Compound; System; Method; Remark; Result
amorphous InGaO_x (In/Ga = 3/1); "O atom (bonded to 3 In and 1 Ga; 2.98 Å from the defect) at an O vacancy (charge +2; the missing O was bonded to 1 In and 2 Ga; nearest metals Ga at 2.0 Å, Ga at 2.1 Å, In at 2.2 Å, Ga at 3.2 Å and In at 3.2 Å)"; DFT-r2SCAN; "such values missed their lab check; a learned potential made the glass"; "¹⁷O QCC (C_Q) 2.63 MHz; quadrupolar asymmetry parameter η_Q 0.88"
a-InGaZnO4 cooled at a rate of 270 × 10¹² K/s; "O atom (bonded to 2 In and 1 Ga; 3.25 Å from the defect) at an O vacancy (charge +2; the missing O was bonded to 3 In and 1 Ga; nearest metals In at 2.2 Å, In at 2.3 Å, Ga at 2.3 Å, In at 2.7 Å and In at 3.4 Å)"; HSE06 on r²SCAN geometries; "such values missed their lab check; a learned potential made the glass; the structure isn't a minimum in HSE06; the sign means little, as η is near 1"; ¹⁷O QCC (C_Q) 3.96 MHz
amorphous In-Ga-Zn-O (In:Ga:Zn = 1:3:2); "O atom (bonded to 2 Ga and 1 Zn; 2.70 Å from the defect) at an O vacancy holding one H (charge -1; as H on metal; the missing O was bonded to 3 Ga; nearest metals Ga at 1.6 Å, Ga at 1.8 Å, Ga at 2.1 Å, Ga at 3.4 Å and Ga at 3.6 Å)"; LAK on r²SCAN geometries; "such values missed their lab check; a learned potential made the glass; metals trap two of the electrons, and in HSE06 such forms are almost never as stable as charge +1"; ¹⁷O QCC (C_Q) 4.67 MHz
amorphous In-Ga-Zn-O (In:Ga:Zn = 4:1:1); "O atom (bonded to 4 In and 1 Zn; 3.77 Å from the defect) at interstitial H (charge +1; as a hydroxyl; nearest metals In at 2.7 Å, Ga at 2.7 Å, In at 2.7 Å, In at 2.8 Å and In at 2.9 Å)"; DFT-r2SCAN; "such values missed their lab check; a learned potential made the glass"; "¹⁷O QCC (C_Q) 0.75 MHz; quadrupolar asymmetry parameter η_Q 0.42"
amorphous In-Ga-Zn-O (In:Ga:Zn = 1:1:2); "O atom (bonded to 2 In and 2 Zn; 2.68 Å from the defect) at an O vacancy holding one H (charge +1; as H on metal; the missing O was bonded to 1 In and 3 Zn; nearest metals Zn at 1.8 Å, In at 2.1 Å, Zn at 2.3 Å, Zn at 2.5 Å and Zn at 3.6 Å)"; LAK on r²SCAN geometries; "such values missed their lab check; a learned potential made the glass"; ¹⁷O QCC (C_Q) 2.11 MHz
amorphous GaZnO_x (Ga/Zn = 2/1); "O atom (bonded to 4 Ga; 3.46 Å from the defect) at an O vacancy holding one H (charge -1; as H on metal; the missing O was bonded to 3 Ga; nearest metals Ga at 1.9 Å, Ga at 1.9 Å, Ga at 2.3 Å, Zn at 3.2 Å and Ga at 3.3 Å)"; HSE06 on r²SCAN geometries; "such values missed their lab check; a learned potential made the glass; metals trap two of the electrons, and in HSE06 such forms are almost never as stable as charge +1"; ¹⁷O QCC (C_Q) 2.93 MHz
amorphous In-Ga-Zn-O (In:Ga:Zn = 2:1:1); "O atom (bonded to 1 In, 1 Ga and 1 Zn; to 2 In and 1 Zn without the defect; 2.56 Å from the defect) at an O vacancy holding one H (charge -1; as H on metal; the missing O was bonded to 3 In and 1 Zn; nearest metals Zn at 1.9 Å, In at 2.2 Å, In at 2.2 Å, In at 2.8 Å and Zn at 3.5 Å)"; HSE06 on r²SCAN geometries; "such values missed their lab check; a learned potential made the glass; it may ionize in a larger cell; metals trap two of the electrons, and in HSE06 such forms are almost never as stable as charge +1; the sign means little, as η is near 1"; ¹⁷O QCC (C_Q) 2.26 MHz
amorphous In-Ga oxide (In:Ga = 1:1); O atom (bonded to 3 In and 1 Ga at 1.84 to 2.37 Å), defect-free, quenched sample 4; LAK on r²SCAN geometries; "such values missed their lab check; a learned potential made the glass"; ¹⁷O QCC (C_Q) -2.30 MHz
amorphous In-Ga-Zn-O (In:Ga:Zn = 4:2:3); "O atom (bonded to 4 In; 3.37 Å from the defect) at an O vacancy holding one H (charge +1; as H on metal; the missing O was bonded to 3 In and 1 Zn; nearest metals In at 2.1 Å, In at 2.3 Å, Zn at 2.4 Å, In at 2.7 Å and Zn at 3.1 Å)"; DFT-r2SCAN; "such values missed their lab check; a learned potential made the glass"; "¹⁷O QCC (C_Q) 2.58 MHz; quadrupolar asymmetry parameter η_Q 0.86"
amorphous InZnO_x (In/Zn = 1/1); "O atom (bonded to 2 In and 2 Zn; 2.78 Å from the defect) at an O vacancy (charge 0; the missing O was bonded to 1 In and 3 Zn; nearest metals Zn at 1.4 Å, Zn at 1.8 Å, Zn at 1.9 Å, In at 2.3 Å and Zn at 3.0 Å)"; DFT-r2SCAN; "such values missed their lab check; a learned potential made the glass"; "¹⁷O QCC (C_Q) 2.24 MHz; quadrupolar asymmetry parameter η_Q 0.83"
amorphous InGaO_x (In/Ga = 1/2); "O atom (bonded to 1 In and 2 Ga; 3.90 Å from the defect) at an O vacancy (charge 0; the missing O was bonded to 4 In; nearest metals In at 1.9 Å, In at 2.1 Å, In at 2.2 Å, Ga at 3.3 Å and In at 3.6 Å)"; LAK on r²SCAN geometries; "such values missed their lab check; a learned potential made the glass"; ¹⁷O QCC (C_Q) 5.61 MHz
amorphous In-Ga-Zn-O (In:Ga:Zn = 2:1:2); "O atom (bonded to 3 In; 3.09 Å from the defect) at an O vacancy holding two H (charge +2; as one H on metal and a hydroxyl; the missing O was bonded to 2 In and 2 Zn; nearest metals In at 2.2 Å, In at 2.6 Å, Zn at 2.7 Å, Zn at 3.0 Å and In at 3.8 Å)"; DFT-r2SCAN; "such values missed their lab check; a learned potential made the glass; the structure isn't a minimum in HSE06; the sign means little, as η is near 1"; "¹⁷O QCC (C_Q) 4.15 MHz; quadrupolar asymmetry parameter η_Q 0.98"